First-principles data

HSE06 predicts that MoPt2Cu in P4/mmm (remark: doubtful: it includes the strain energy of another functional's geometry) has a heat of formation of -0.3 eV/atom.
PBEsol gives Sb substituting for Zn (site 2 of 2) in HZn2PO5 in P-1 (12.5% Sb) a computed largest spacing between adjacent energy levels near the Fermi level of 2.093 eV and a computed E_gap (HOMO-LUMO) of 0.726 eV.
PBEsol gives O substituting for Br in rock-salt RbBr in Fm-3m (1 in 16) a total spin magnetic moment of the cell of 1 μ_B and a largest local spin magnetic moment μ_spin of 0.964 μ_B.
SCAN+rVV10 gives the Al_Si defect (site 4 of 5) in GeSi5C6 in Cm (x_Al = 10%) an electronic density of states near the Fermi level (within about 0.4 eV) of 0.043 states/eV per atom.
vdW-DF-cx gives Bi3SbP4S4 in P1 an electron effective mass of 0.24 m0.
vdW-DF-cx gives the neutral Ar_i defect in MgMoF6 in R-3 (32-atom supercell) an electronic density of states near the Fermi level (within about 0.4 eV) of 0.484 states/eV per atom, a spin polarisation near the Fermi level of 99.99 %, a total spin magnetic moment of the cell of 8 μ_B and a largest local spin magnetic moment μ_spin of 1.689 μ_B.
MACE-MPA-0 (machine-learned potential) gives MgRh2Bi4 in R-3m a heat of formation of -0.2 eV/atom.
rev-vdW-DF2 gives Mo2PtSe6 in C2/m a volume per atom of 22 Å³ per atom.
HSE06 gives the (100) In5N2P2Sb surface in I-4m2 (film 5.9 angstroms in thickness) a work function of 4.2 eV.
PBEsol predicts that the (010) surface of ZrCuSn in Pnma (4.3 Å film) has a work function of 4.3 eV.
BEEF-vdW gives ordered Mo0.75W0.25Rh2 in Cm an electronic density of states near the Fermi level (within about 0.4 eV) of 0.795 states/eV per atom.
optB88-vdW predicts that the Mo_Zr defect (8-fold site) in Zr5Si3N in P6_3/mcm (sublattice concentration 1/20) has an electronic density of states near the Fermi level (within about 0.4 eV) of 0.408 states/eV per atom.